{"formula": "ZrTi3Pt4Pd8", "sg": "I4/mmm", "xc": "PBEsol", "formation enthalpy [eV per atom]": -0.8}
{"formula": "Sn2Si5C4Ge3", "sg": "P1", "case": "neutral C vacancy defect (site 4 of 4), 28-atom supercell", "xc": "HSE06", "DOS within ~0.4 eV of E_F [states/eV per atom]": 0.139}